First-principles data

baddeleyite-type HfO2, pair made of a Lu-on-Hf substitution and a Ti-on-Hf substitution (LuHf–TiHf), charge +1, spin 1, about C1 symmetry, nucleus: O with 1 Ti at 1.82 Å, 1 Hf at 2.20 Å and 1 Lu at 2.26 Å, 2.59 Å from the atom with the most spin by r²SCAN on HSE06 geometries (remark: in a test radical the isotropic part was over 25% off the all-electron value) → isotropic ¹⁷O hyperfine constant A_iso -9.00 MHz, ¹⁷O anisotropic hfi parameter (A∥ − a)/2 -8.67 MHz